Calculated properties

transition-state theory on r2SCAN+rVV10 gives the reaction Se-Se + CH3OH → Se-OCH3 + H-Se of one molecule with one Se-Se bond in GeSe₂ in non-crystalline form (at one 2.35 Å bond picked as typical, with the attacked Se bonded to 1 Se and 1 Ge, and the leaving Se to 1 Se and 1 Ge at an angle of 97° to the bond) (remark: not checked against measurements; a learned potential made the glass; includes a lasting rearrangement of the glass; no tunnelling or back reaction) a log10(r/s⁻¹) for the per-bond rate r at 400 °C and an equilibrium gas pressure of 1 bar of -11.2 and a log10(r/s⁻¹) for the per-bond rate r at 900 °C and an equilibrium gas pressure of 1 bar of -4.5.
transition-state theory on r2SCAN+rVV10 gives the reaction Si-O + HF → Si-F + H-O of one molecule with one Si-O bond in amorphous Na2Si2O5 (at one 1.64 Å bond picked as typical, with the attacked Si bonded to 4 O, and the leaving O to 2 Si at an angle of 130° to the bond) (remark: not checked against measurements; a learned potential made the glass; other bonds change too; may be several orders of magnitude too high; the search is unsure in glasses with a metal; the highest of 2 saddles; no tunnelling or back reaction) a log10(r/s⁻¹) for the per-bond rate r at 25 °C and an equilibrium gas pressure of 1 bar of -18.6.